| Formula | System | Functional | Remark | Result |
|---|---|---|---|---|
| low-density amorphous InGaZnO$_{4}$ (4.75 g/cm³) | In atom (with a share of the trapped electrons; neighbours O at 2.13 and 2.19 Å; nearest metal Zn at 3.25 Å; 3.08 Å from the defect) at an O vacancy holding one H (charge -1; as H on metal; the missing O was bonded to 2 In and 1 Ga; nearest metals Ga at 1.9 Å, In at 2.0 Å, In at 3.1 Å, Zn at 3.1 Å and In at 3.8 Å) | r²SCAN | not checked against measurements; a learned potential made the glass; it may ionize in a larger cell; metals trap two of the electrons, and in HSE06 such forms are almost never as stable as charge +1; without the cell's charged background, about 0.2 eV higher per unit of positive charge; with the core hole its sign may differ | initial-state In 1s binding-energy shift (relative to its element's mean in the defect-free film) -0.51 eV; initial-state In 1s binding-energy shift (relative to the same atom without the defect) -0.36 eV |
| hydroxylated α-cristobalite SiO$_{2}$(101) (single silanols, 4.9 OH/nm²) | N atom (in C12H33N4Ti; bonded to 2 C and Ti; N-C 1.45 to 1.46 Å, N-Ti 1.90 Å; one of 2 alike) of reacted Ti(NEtMe)4 (turned into C12H33N4Ti (with H from the slab, on O)), coverage 0.61 per nm² | PBEsol ΔSCF on r2SCAN+rVV10 geometries | not checked against measurements; other products may be lower | core-level N 1s binding-energy shift (relative to N bonded to 2 C and Ti in gaseous Ti(NEtMe)4) 0.29 eV |
| amorphous Al$_{2}$O$_{3}$ film surface with an areal OH density of 7.2/nm² | reaction O-H* + Hf(NO3)4 → O-Hf(NO3)3* + HNO3, 1.11 nm² cell, gas at 10 Pa | transition-state theory on rev-vdW-DF2//r2SCAN+rVV10 | this method missed its lab check on sticking probabilities; includes a surface proton's move; one patch of a glass that a learned potential made; other bonds change too; the slab has a lower form | log10 of the net rate per site in s⁻¹, ignoring competing reactions (150 °C) 1.4; log10 of the net rate per site in s⁻¹, ignoring competing reactions (250 °C) 3.5; log10 of the net rate per site in s⁻¹, ignoring competing reactions (350 °C) 3.7; log10 of the net rate per site in s⁻¹, ignoring competing reactions (450 °C) 3.1 |
| amorphous In-Ga-Zn-O (In:Ga:Zn = 3:1:2) | In atom (with a share of the trapped electrons; neighbours O at 2.15, 2.21, 2.21 and 2.25 Å; nearest metal In at 3.01 Å; 1.31 Å from the defect) at an O vacancy (charge 0; the missing O was bonded to 3 In; nearest metals In at 1.3 Å, In at 1.9 Å, In at 2.6 Å, In at 3.6 Å and Zn at 3.8 Å) | HSE06 on r2SCAN geometries | such values missed their lab check, which had only other elements; a learned potential made the glass | quadrupole coupling C_Q of ¹¹⁵In 119 MHz; field-gradient asymmetry η 0.65 |